First-principles data

According to DFT-r2SCAN, a free-standing 0.68 nm thick (11-20) film of Ru (P63/mmc) (5 atomic layers, with 5 N atoms/nm² adsorbed in an ordered layer on the top face) (remark: magnetic here, unlike the bulk, perhaps spuriously; functionals differ widely on its moments) has a largest atomic magnetic moment of 1.05 μB, a lowest atomic magnetic moment (negative if opposed to the largest) of -0.16 μB and a net sum of the atomic magnetic moments (per 11-atom cell) of 1.89 μB.